the reaction cyclo[C(CH2CH3)(O)CHCHCHCH]* → CH3CH2C(O)CHCHCHCH* on Mo(110)
functional: r2SCAN+rVV10//rev-vdW-DF2
remark: the same calculation in rev-vdW-DF2 missed its lab check
activation energy from the adsorbed reactant: 0.58 eV

H$_2$* → 2 H* on C$_2$H$_5$-precovered Ru(0001) (3.9 C$_2$H$_5$/nm²), 1.02 nm² cell
functional: RPBE//rev-vdW-DF2
remark: an adsorbed state may be short-lived
activation energy from the adsorbed reactant: 0.22 eV

dissociation of adsorbed CH$_3$CHCH into adsorbed CH$_3$CHC and H on the Al/Co-terminated CoAl(110) surface
functional: optB88-vdW//rev-vdW-DF2
remark: the same calculation in rev-vdW-DF2 missed its lab check
activation energy from the adsorbed reactant: 0.36 eV

the reaction Ir(MeCp)(chd)* → Ir(cyclo[CH2CHCHCHCHCH])(MeCp)* + H* on Ir(111) precovered with 7.4 O per nm², 1.61 nm² cell, chd: 1,3-cyclohexadiene
functional: RPBE//rev-vdW-DF2
remark: an adsorbed state may be short-lived; the reactant is unbound in this method, so this means little
activation energy from the adsorbed reactant: 0.10 eV